Crystal & Space group & System & Method & Remark & Result \\
\hline
monoclinic BaNaP₆ & Cm & shear strain of +3.38% between the [001] and [010] directions & MACE-MPA-0 (machine-learned potential) & - & total energy per atom referenced to zero strain -0.030 meV/atom; shear stress τ -0.009 GPa \\
rhombohedral Ga₇Te₁₀ & R32 & -1.2% axial strain in the [11̄00] direction & DFT (PBEsol) & - & total energy per atom referenced to zero strain 0.585 meV/atom; uniaxial stress (tension positive) -0.424 GPa \\
lanarkite (Pb₂SO₅) & - & biaxial ε_∥ = +1%, (001) plane & PW91 & - & total energy per atom referenced to zero strain 0.539 meV/atom; mean biaxial stress (tension positive) 0.731 GPa \\
rhombohedral ZnSnN₂ & R3m & +2.25% (112̄0) biaxial strain, out-of-plane dimension fixed & PBE+D3(BJ) & - & total energy per atom referenced to zero strain 12.38 meV/atom; mean biaxial stress (tension positive) 6.006 GPa \\
monoclinic AlW₃Mo₄ & P2 & shear strain of +3.6% between the [010] and [100] directions & EAM (force field) & - & total energy per atom referenced to zero strain 6.555 meV/atom; shear stress τ 3.618 GPa \\
hexagonal ordered Ta₀.₅Nb₀.₅Co₂ & P6̄m2 & biaxial ε_∥ = +0.8%, (0001) plane & PET-OMat-S (machine-learned potential) & - & total energy per atom referenced to zero strain 2.063 meV/atom; mean biaxial stress (tension positive) 3.197 GPa \\
SnGe2STe2 & Cm & +1% uniaxial strain along [010] & DFT (PBE) & - & total energy per atom referenced to zero strain 0.472 meV/atom; uniaxial stress (tension positive) 0.549 GPa \\
MoReSe4 & - & sheet, +2.25% uniaxial strain along a shortest lattice vector & PET-MAD-S 1.6 (machine-learned potential) & - & total energy per atom referenced to zero strain 2.047 meV/atom; uniaxial stress (tension positive) 0.859 N/m \\
CoNi2Si6 & P-3m1 & -1.5% biaxial strain in the (0001) plane & PET-MAD-S 1.6 (machine-learned potential) & - & total energy per atom referenced to zero strain 6.242 meV/atom; mean biaxial stress (tension positive) -5.428 GPa \\
zinc-blende SnC & - & +1.6% axial strain along [110] at fixed cross-section & PBEsol+D3(BJ) & - & total energy per atom referenced to zero strain 3.127 meV/atom; uniaxial stress (tension positive) 4.361 GPa \\
Zr2CSn MAX phase & P63/mmc & +1.5% biaxial strain in the (0001) plane, other dimensions held & SevenNet-0 (machine-learned potential) & - & total energy per atom referenced to zero strain 6.268 meV/atom; mean biaxial stress (tension positive) 3.536 GPa \\
orthorhombic RuIrCu₆Al₈ & Cmmm & +1% axial strain in the [100] direction & MACE-MPA-0 (machine-learned potential) & - & total energy per atom referenced to zero strain 0.363 meV/atom; uniaxial stress (tension positive) 0.863 GPa \\
rhombohedral RuFe₃Si₄ & R3 & biaxial ε_∥ = +0.5%, (0001) plane & DFT (PBEsol) & - & total energy per atom referenced to zero strain 0.782 meV/atom; mean biaxial stress (tension positive) 2.308 GPa \\
AuIn4 & Ccce & +1% biaxial strain in the (010) plane & DFT (PBEsol) & doubtful & total energy per atom referenced to zero strain 1.028 meV/atom \\
Rh2O3(III)-type In₂O₃ & - & shear strain of +2.25% between the [100] and [001] directions & r2SCAN meta-GGA & - & total energy per atom referenced to zero strain 1.586 meV/atom; shear stress τ 1.802 GPa \\
trigonal AlBP₂ & P3m1 & biaxial ε_∥ = -1%, (0001) plane & PET-OMat-S (machine-learned potential) & - & total energy per atom referenced to zero strain 1.870 meV/atom; mean biaxial stress (tension positive) -1.836 GPa \\
quartz (SiO₂) & P3₁21 & biaxial ε_∥ = -1%, (0001) plane & Vashishta (force field) & - & total energy per atom referenced to zero strain 0.604 meV/atom; mean biaxial stress (tension positive) -0.782 GPa \\
hexagonal CdS & P6₃/mmc & biaxial ε_∥ = +2%, (112̄0) plane & DFT (PBE) & - & total energy per atom referenced to zero strain 4.965 meV/atom; mean biaxial stress (tension positive) 1.888 GPa \\
monoclinic Hf₆CN₃ & Pm & biaxial ε_∥ = +1.5%, (100) plane & PET-OMAD-S (machine-learned potential) & - & total energy per atom referenced to zero strain 8.023 meV/atom; mean biaxial stress (tension positive) 6.009 GPa \\
LiNbO3-type ZnGeO3 & R3c & -1% biaxial strain in the (10-10) plane & rigid-ion Morse (force field) & - & total energy per atom referenced to zero strain 2.681 meV/atom; mean biaxial stress (tension positive) -4.576 GPa \\
HfTiN & Cmmm & -2% biaxial strain in the (010) plane & PET-OMat-S (machine-learned potential) & - & total energy per atom referenced to zero strain 14.13 meV/atom; mean biaxial stress (tension positive) -8.339 GPa \\
B20 CoSi & P2₁3 & biaxial ε_∥ = +1.5%, (001) plane & PET-MAD-S 1.6 (machine-learned potential) & - & total energy per atom referenced to zero strain 5.828 meV/atom; mean biaxial stress (tension positive) 5.736 GPa \\
tetragonal TaAl & P4/mmm & +2% axial strain in the [001] direction & PET-OMat-S (machine-learned potential) & - & total energy per atom referenced to zero strain 4.131 meV/atom; uniaxial stress (tension positive) 3.996 GPa \\
Cd2SSe & R-3m & +0.8% biaxial strain in the (0001) plane & DFT (PBE) & - & total energy per atom referenced to zero strain 0.950 meV/atom; mean biaxial stress (tension positive) 0.874 GPa \\